DFT results

* Al5PSb4 (space group R3m, #160): LDA average volume per atom 26.6 A^3/atom
* ZnPd2Ca2 (space group Immm, #71): optB88-vdW DOS near E_F (about ±0.2 eV) 0.396 states/eV per atom
* Pt2CdGa (space group P4/mmm): LAK DOS near E_F (about ±0.2 eV) 0.273 states/eV per atom
* Zn3HgCdS3Te2 (space group Cm, #8): PBEsol average volume per atom 24.5 A^3/atom